Formula & Symmetry & observed & Functional & Result \\
\hline
orthorhombic NiPt₅ & Cmmm, orthorhombic & - & r²SCAN & crystal density 19.46 g/cm³; energy above the convex hull of competing phases -3 meV atom⁻¹; cohesion energy 5.58 eV/atom; density of states at the Fermi level 1.03 per eV per atom \\
hexagonal MoCoSi & P6̄2m, hexagonal & - & r²SCAN & crystal density 8.05 g/cm³; energy above the convex hull of competing phases 54 meV atom⁻¹; cohesion energy 5.38 eV/atom; density of states at the Fermi level 0.38 per eV per atom \\
tetragonal LiLuO₂ & I4₁/amd, tetragonal & - & r²SCAN & crystal density 7.50 g/cm³; energy above the convex hull of competing phases 7 meV atom⁻¹; cohesion energy 6.07 eV/atom \\
tetragonal KBaCa₃Co₈GaGe₇ & I4mm, tetragonal & - & r2SCAN+rVV10 & crystal density 5.61 g/cm³; energy above the convex hull of competing phases 77 meV atom⁻¹; cohesion energy 4.18 eV/atom; density of states at the Fermi level 0.40 per eV per atom \\
monoclinic BaSr₃In₂O₆Cl₂ & Pm, monoclinic & - & r2SCAN+rVV10 & crystal density 5.21 g/cm³; energy above the convex hull of competing phases 211 meV atom⁻¹; cohesion energy 4.83 eV/atom \\
hexagonal W₂B₃ & P6₃/mmc, hexagonal & - & r²SCAN & crystal density 12.92 g/cm³; energy above the convex hull of competing phases 206 meV atom⁻¹; cohesion energy 7.07 eV/atom; density of states at the Fermi level 0.42 per eV per atom \\
cubic Tl₂Ru₂O₇ & Fd3̄m, cubic & - & r²SCAN & crystal density 9.00 g/cm³; energy above the convex hull of competing phases -6 meV atom⁻¹; cohesion energy 4.37 eV/atom \\
hexagonal LiPd₆Pb & P6₃/mmc, hexagonal & - & r²SCAN & crystal density 11.21 g/cm³; energy above the convex hull of competing phases 58 meV atom⁻¹; cohesion energy 3.87 eV/atom; density of states at the Fermi level 0.87 per eV per atom \\
Ti2SiN & P63/mmc & - & r²SCAN & crystal density 4.68 g/cm³; energy above the convex hull of competing phases 59 meV atom⁻¹; cohesion energy 6.02 eV/atom; density of states at the Fermi level 0.32 per eV per atom \\
monoclinic Na₂Lu₄Si₈PN₁₇ & Cm, monoclinic & - & r²SCAN & crystal density 5.47 g/cm³; energy above the convex hull of competing phases 29 meV atom⁻¹; cohesion energy 5.82 eV/atom \\
Pd2Cu2Zn & R3m & - & HSE06+D3 & crystal density 10.59 g/cm³; energy above the convex hull of competing phases 48 meV atom⁻¹ \\
tetragonal Mg₃WN₄ & I4̄2m, tetragonal & - & r2SCAN+rVV10 & crystal density 5.06 g/cm³; energy above the convex hull of competing phases 39 meV atom⁻¹; cohesion energy 5.19 eV/atom \\
TlSnNb2S4 & P-3m1 & - & PBEsol & crystal density 6.57 g/cm³; energy above the convex hull of competing phases 42 meV atom⁻¹; density of states at the Fermi level 0.33 per eV per atom \\
cubic BaSrPt & F4̄3m, cubic & - & r2SCAN+rVV10 & crystal density 6.66 g/cm³; cohesion energy 4.07 eV/atom; density of states at the Fermi level 0.336 per eV per atom \\
W3TeS5 & Pnma & - & r²SCAN & crystal density 7.41 g/cm³; energy above the convex hull of competing phases 21 meV atom⁻¹; cohesion energy 5.29 eV/atom \\
orthorhombic Ti₄BeGe₅Sb₂ & Amm2, orthorhombic & - & r²SCAN & crystal density 6.61 g/cm³; energy above the convex hull of competing phases 59 meV atom⁻¹; cohesion energy 4.31 eV/atom; density of states at the Fermi level 0.49 per eV per atom \\
triclinic USc₆C₆ & P1, triclinic & - & r²SCAN & crystal density 5.15 g/cm³; energy above the convex hull of competing phases 34 meV atom⁻¹; cohesion energy 6.37 eV/atom \\
cubic MnCoPtGe & F4̄3m, cubic & - & r²SCAN & crystal density 11.53 g/cm³; energy above the convex hull of competing phases 90 meV atom⁻¹; cohesion energy 4.74 eV/atom; density of states at the Fermi level 0.20 per eV per atom \\
NaMg3Pt2Ga2 & P3m1 & - & PBEsol & crystal density 7.14 g/cm³; energy above the convex hull of competing phases 69 meV atom⁻¹; density of states at the Fermi level 0.45 per eV per atom \\
cubic Ce₄C₃N & Pm3̄m, cubic & - & r²SCAN & crystal density 7.38 g/cm³; energy above the convex hull of competing phases 88 meV atom⁻¹; cohesion energy 6.02 eV/atom; density of states at the Fermi level 0.95 per eV per atom \\
tetragonal Pa₅N₇Te₃ & P4/nmm, tetragonal & - & r²SCAN & crystal density 10.14 g/cm³; energy above the convex hull of competing phases 12 meV atom⁻¹; cohesion energy 6.53 eV/atom; density of states at the Fermi level 0.31 per eV per atom \\
TlLaMo2O8 & I-4 & - & r²SCAN & crystal density 5.97 g/cm³; cohesion energy 5.74 eV/atom \\
monoclinic Sr₂Cd₂As₃ & C2/m, monoclinic & - & r2SCAN+rVV10 & crystal density 5.69 g/cm³; energy above the convex hull of competing phases 2 meV atom⁻¹; cohesion energy 3.18 eV/atom \\
Mn2Si & Cmcm & Mn2Si (phase not stated): density 6.2 g/cm³ (288 K) & r²SCAN & crystal density 5.97 g/cm³; energy above the convex hull of competing phases 43 meV atom⁻¹; cohesion energy 4.01 eV/atom; density of states at the Fermi level 0.46 per eV per atom \\